Compound, Space group, System, Functional, Remark, Isotropic ²⁷Al hyperfine coupling a [MHz], Axial ²⁷Al hyperfine coupling b (A∥ = a + 2b) [MHz]
α-aluminum(III) oxide, R3̄c, "complex formed by a N-on-O substitution and a Cu interstitial defect, charge +3, spin 3/2, about C1 symmetry, nucleus: Al with 5 O at 1.78 to 2.03 Å, 1 N at 1.99 Å and 1 Cu at 2.28 Å, 1.99 Å from the atom with the most spin", r²SCAN on HSE06 geometries, the isotropic part lacks core polarization, -9.11, 0.92
wurtzite aluminium nitride, -, "complex formed by a Ga-on-Al substitution and a Mg-on-Al substitution, charge 0, spin 1/2, about Cs symmetry, nucleus: Al with 4 N at 1.87 to 1.90 Å, 1.9 Å from the atom with the most spin, mean of 2 alike", DD-PBE0 on HSE06 geometries, the isotropic part lacks core polarization, -25.8, 1.02